Simulation summary

1. MnPO4 in P-1: r²SCAN+U DOS effective mass md* of the conduction band 2.4 m_e, NC (300 K) 9.5e+19 cm⁻³, energy distance to the next-lowest conduction band with the same spin orientation 2.35 eV, hole effective mass 4.3 m_e, density-of-states mass md* for holes 4.5 m_e, effective valence band density of states (300 K) 2.4e+20 cm⁻³